Computed values

Hf1 O4 Zr1 (Pc, monoclinic), Cr replacing Hf, polar orthorhombic phase, Hf and Zr in alternate (001) planes, charge -2, spin 2, about C1 symmetry
functional: PBEsol on HSE06 geometries
total spin population on the Cr atoms: 3.60 electrons
total spin population on the Hf atoms: 0.04 electrons
total spin population on the O atoms: 0.28 electrons
total spin population on the Zr atoms: 0.09 electrons